ordered MgTe₀.₂₅Se₀.₇₅ [P4̄3m], Cl_Se center, 1 in 12; TPSS (remark: doubtful: the moment doesn't fit the electron count, so bands are partly filled on this k-mesh); computed largest energy gap near the Fermi level: 1.919 eV; computed energy gap between occupied and unoccupied states: 0.000 eV
β-Ge3N4 [P63/m]; HSE06@PBE; computed largest energy gap near the Fermi level: 3.882 eV; computed energy gap between occupied and unoccupied states: 3.882 eV
rutile HfO₂; PBEsol; computed largest energy gap near the Fermi level: 3.978 eV; computed energy gap between occupied and unoccupied states: 3.978 eV [measured: HfO2 (phase not stated): band gap 5.8 eV (approximate value)]
Ga8Te3Se3S2 [Pm]; PBE+D3(BJ); computed largest energy gap near the Fermi level: 0.533 eV; computed energy gap between occupied and unoccupied states: 0.533 eV